PBEsol run on MnNiPtW (space group Pmmm) finished: average volume per atom = 13 Å3/atom
r2SCAN run on MoPt2Si3 (space group Pmc21), Mn_Pt center (5-fold site), Mn doping level: 25% finished: unit cell dimension a = 3.476 angstrom, unit-cell edge length b = 9.155 angstrom, cell parameter along the c axis = 5.490 angstrom, average of the 5 shortest interatomic distances from the doping site = 2.451 angstrom, volumetric strain based on volume per atom = -1.058 %
rev-vdW-DF2 run on FPRuSr (space group P4/nmm) finished: theoretical energy gap = 0.0 eV
HSE06 run on AlSbTe3 (space group P21/m) finished: theoretical lowest direct band-gap energy E_dir = 0.293 eV
LDA run on ordered In0.5Al0.5S (space group I4/mcm), (100) surface plane, film thickness 3.9 Å finished: ionization potential (IP) = 5.5 eV
HSE06 run on AgAu2CuGa4O8 (space group C2/m) finished: average bond length from Au to its 2 closest atoms = 2.029 angstrom, average bond length from Cu to its 2 closest atoms = 1.961 angstrom
HSE06+D3(BJ) run on TaS4 (space group C2/c), Se substituting for S (site 4 of 4), 1 in 32 (remark: doubtful: it includes the strain energy of another functional's geometry) finished: ΔE_sub = 0.3 eV
r2SCAN run on ordered Sn0.25Si0.75Se2 (space group C2) (remark: doubtful) finished: direction-averaged hole mass mh (harmonic mean) = 0.661 mₑ
HISS run on HLaO (space group R-3m), (11-20) surface plane, film thickness 6.0 Å finished: theoretical lowest direct band-gap energy E_dir = 3.975 eV
r2SCAN run on IrNb4Ru5 (space group P-1), (100) surface plane, film thickness 8.9 Å finished: density of states within about 0.2 eV of the Fermi energy = 0.667 states/eV per atom
TM run on Ni6Sn7Bi (space group Pm), Pb substituting for Sn (site 5 of 7), 1 in 14 finished: density of states within about 0.4 eV of the Fermi energy = 0.451 states/eV per atom
r2SCAN run on Ba6Ga5N (space group R-3c) finished: unit cell dimension a = 7.901 angstrom, cell parameter along the c axis = 41.95 angstrom; vs measured: a = 7.905, c = 41.965 Å (trigonal)
HSE06 run on Al9As2GeIn2Sb10 (space group Pm), closely spaced impurity pair finished: theoretical E_LUMO − E_HOMO = 0.000 eV
PET-OMAD-S (machine-learned potential) run on AgSn4 (space group Ccce) finished: Γ-point frequency of the computational cell's topmost phonon branch = 147.1 cm^-1
PBEsol run on B2 FeSi, Sn_Fe center, Sn doping level: 12.5% finished: density of states within about 0.4 eV of the Fermi energy = 0.613 states/eV per atom, near-EF spin polarization = 31.80 %, cell spin magnetic moment = 2.314 Bohr magnetons, max. atomic spin moment ms = 0.721 Bohr magnetons
HSE06 run on AsLaZr (space group P4/nmm), (100) surface plane, film thickness 10.4 Å finished: density of states within about 0.2 eV of the Fermi energy = 0.552 states/eV per atom
B3LYP run on VMo2CrO6 (space group R3), neutral Mo interstitial, 40-atom cell (remark: doubtful: the moment doesn't fit the electron count, so bands are partly filled on this k-mesh) finished: theoretical E_LUMO − E_HOMO = 0.000 eV, cell spin magnetic moment = 2.25 Bohr magnetons, max. atomic spin moment ms = 2.304 Bohr magnetons
HSE06 run on Br4Cl2IrK2 (space group C2/m), (110) surface plane, film thickness 11.5 Å (remark: doubtful) finished: conduction band minimum below the vacuum level = 5.7 eV
r2SCAN+SOC run on AgCa2 (space group I4/mmm), Mg_Ag center, 1/9 substitution finished: density of states within about 0.4 eV of the Fermi energy = 0.811 states/eV per atom
HSE06 run on PtRh5Al6 (space group Cmmm) finished: theoretical energy gap = 0.0 eV
optB88-vdW run on HfInIr2 (space group I4/mmm), (100) surface plane, film thickness 6.4 Å finished: theoretical energy gap = 0.0 eV
HSE06 run on B2Ba2MgS6 (space group C2/m), neutral Ba_i center, 33-atom supercell, referenced to the pure elements (remark: doubtful: two programs disagree under PBEsol) finished: defect formation enthalpy ΔHf = -0.7 eV
r2SCAN run on Ag4Ca3Mg7 (space group C2/m), neutral Mg_i center, calculated in a cell of 42 atoms finished: largest host-atom relaxation distance = 0.745 angstrom
HSE06 run on Al4CoRu3 (space group P4/mmm), neutral Vac_Al center (8-fold site), 32-atom supercell, referenced to the pure elements (remark: doubtful: it includes the strain energy of another functional's geometry) finished: defect formation enthalpy ΔHf = 5.4 eV